Computed values

According to rev-vdW-DF2, the reaction Rh(chd)* → Rh* + chd* on Rh(100) (chd: 1,3-cyclohexadiene) (remark: this method missed its lab check; the barrier may be far too high, as the path may not begin at the reactant's lowest pose; DFT didn't follow the whole path) has an activation energy (Ea) relative to the adsorbed reactant state of 1.66 eV.
At the r²SCAN+rVV10//rev-vdW-DF2 level, the reaction Ir(MeCp)(chd)* → Ir(chd)* + (MeCp)* on Ir(211) precovered with 1.6 (MeCp) per nm² (1.82 nm² cell, chd: 1,3-cyclohexadiene) (remark: the same calculation in rev-vdW-DF2 missed its lab check on clean surfaces' barriers; an adsorbate's ring lies on the surface, and has nearly left its metal) shows an activation energy (Ea) relative to the adsorbed reactant state of 0.62 eV.